Computed values

melt-quenched amorphous InGaZnO4 (quench rate 3 K/ps), O atom (bonded to 1 In and 2 Ga; 3.23 Å from the defect) at an O vacancy (charge +2; the missing O was bonded to 3 In; nearest metals In at 1.9 Å, In at 2.3 Å, In at 2.3 Å, Ga at 3.0 Å and Ga at 3.5 Å) by r²SCAN (remark: such values missed their lab check; a learned potential made the glass) => ¹⁷O QCC (C_Q) 2.26 MHz, electric-field-gradient (EFG) asymmetry η 0.47